Computed values

## gaseous PHBr2, name: dibromophosphine
binary-encounter-Bethe (BEB) theory on Hartree-Fock orbitals with an ωB97M-V threshold results
remark: not checked against measurements
total ionization cross section at an incident electron energy of 70 eV: 11.5 Å²
total ionization cross section at an incident electron energy of 100 eV: 10.7 Å²
total ionization cross section at an incident electron energy of 200 eV: 7.99 Å²
total ionization cross section at an incident electron energy of 500 eV: 4.45 Å²
total ionization cross section at an incident electron energy of 1000 eV: 2.64 Å²

## amorphous indium-gallium oxide (3:1 In:Ga), In atom (bonded to 6 O; 3.88 Å from the defect) at an O vacancy (charge 0; the missing O was bonded to 2 In and 1 Ga; nearest metals Ga at 1.6 Å, In at 2.0 Å, In at 2.2 Å, Ga at 3.0 Å and In at 3.5 Å)
HSE06 on r²SCAN geometries results
remark: such values missed their lab check, which had only other elements; a learned potential made the glass
QCC C_Q for In-115: -107 MHz